First-principles data

Within ωB97M-V without VV10//ωB97X-D3(BJ), gaseous RhBr(CO) (name: bromo(carbonyl)rhodium) is found to have a permanent electric dipole moment of 4.32 D.